Calculated properties

Compound	System	Theory	Remark	Result
amorphous Ga-Zn mixed oxide with a molar Ga-to-Zn ratio of 1:5	O atom (bonded to 4 Zn; 3.83 Å from the defect) at interstitial H (charge -1; as a hydroxyl; nearest metals Zn at 2.3 Å, Zn at 2.5 Å, Zn at 2.8 Å, Zn at 3.0 Å and Zn at 3.4 Å)	r²SCAN	such values missed their lab check; a learned potential made the glass; metals trap two of the electrons, and in HSE06 such forms are almost never as stable as charge +1; includes a lasting rearrangement of the glass	¹⁷O C_Q -2.10 MHz; EFG asymmetry parameter η 0.79
a-InGaZnO (In:Ga:Zn = 1:4:1)	O atom (bonded to 2 In and 1 Ga; 2.65 Å from the defect) at an O vacancy holding two H (charge +2; as one H on metal and a hydroxyl; the missing O was bonded to 3 Ga; nearest metals Ga at 1.5 Å, Zn at 2.9 Å, Ga at 3.0 Å, Ga at 3.0 Å and Ga at 3.0 Å)	r²SCAN	such values missed their lab check; a learned potential made the glass; includes a lasting rearrangement of the glass	¹⁷O C_Q 5.18 MHz; EFG asymmetry parameter η 0.21
amorphous In-Ga-Zn oxide (In:Ga:Zn = 2:3:1)	O atom (bonded to 3 In; 3.29 Å from the defect) at an O vacancy holding two H (charge 0; as two H on metals; the missing O was bonded to 2 In and 1 Ga; nearest metals Ga at 1.8 Å, In at 2.1 Å, In at 2.5 Å, Ga at 3.0 Å and Zn at 3.0 Å)	HSE06 on r2SCAN geometries	such values missed their lab check; a learned potential made the glass	¹⁷O C_Q 6.13 MHz
amorphous In-Ga mixed oxide with a molar In-to-Ga ratio of 1:5	O atom (bonded to 1 In and 2 Ga; 3.37 Å from the defect) at an O vacancy holding two H (charge 0; as two H on metals; the missing O was bonded to 3 Ga; nearest metals Ga at 2.0 Å, Ga at 2.1 Å, Ga at 2.5 Å, Ga at 3.4 Å and In at 3.5 Å)	HSE06 on r2SCAN geometries	such values missed their lab check; a learned potential made the glass	¹⁷O C_Q 6.14 MHz
amorphous In-Ga-Zn oxide (In:Ga:Zn = 1:3:2)	O atom (bonded to 1 In and 2 Ga; 3.51 Å from the defect) at interstitial H (charge +1; as a hydroxyl; nearest metals Zn at 2.3 Å, In at 2.6 Å, Ga at 2.8 Å, Zn at 2.9 Å and Ga at 2.9 Å)	LAK on r2SCAN geometries	such values missed their lab check; a learned potential made the glass; includes a lasting rearrangement of the glass	¹⁷O C_Q 4.58 MHz
amorphous In-Zn mixed oxide with a molar In-to-Zn ratio of 2:1	O atom (bonded to 3 In and 1 Zn at 2.06 to 2.25 Å), defect-free, quenched sample 8	LAK on r2SCAN geometries	such values missed their lab check; a learned potential made the glass	¹⁷O C_Q 1.37 MHz
amorphous In-Ga oxide (In:Ga = 1:1)	O atom (bonded to 3 In and 1 Ga; 3.66 Å from the defect) at an O vacancy holding one H (charge -1; as H on metal; the missing O was bonded to 3 In and 1 Ga; nearest metals In at 1.6 Å, Ga at 1.7 Å, In at 2.4 Å, In at 2.4 Å and Ga at 3.6 Å)	HSE06 on r2SCAN geometries	such values missed their lab check; a learned potential made the glass; metals trap two of the electrons, and in HSE06 such forms are almost never as stable as charge +1	¹⁷O C_Q 2.57 MHz
amorphous In-Zn oxide (In:Zn = 5:1)	O atom (bonded to 3 In and 1 Zn; to 2 In and 1 Zn without the defect; 3.94 Å from the defect) at interstitial H (charge -1; as H on metal; nearest metals In at 1.9 Å, In at 2.0 Å, In at 2.9 Å, Zn at 3.1 Å and Zn at 3.4 Å)	r²SCAN	such values missed their lab check; a learned potential made the glass; usually not the lowest form at this charge	¹⁷O C_Q 0.98 MHz; EFG asymmetry parameter η 0.80